First-principles data

r2SCAN+SOC predicts that Mo2O3 (R-3c) (+1% uniaxial strain along [11-20]) has a density of states within about 0.2 eV of the Fermi level of 0.142 states/eV per atom, an energy relative to the unstrained cell of 1.001 meV/atom and a uniaxial stress, positive in tension of 3.074 GPa.